Simulation summary

Within GGA-PBE, a (010)-oriented ordered AlAs₀.₇₅Sb₀.₂₅ surface (Cm) (8.3 Å thick) is found to have a mean distance to the nearest neighbour of 2.487 Å, a distance between the film's outermost nuclei of 7.186 Å and a shortest distance between two atoms of 2.448 Å.

Within LDA, a (100)-oriented ordered In₀.₅Ga₀.₅Sb surface (Pmn2₁) (6.6 Å thick) is found to have a mean distance to the nearest neighbour of 2.662 Å, a distance between the film's outermost nuclei of 5.057 Å and a shortest distance between two atoms of 2.594 Å.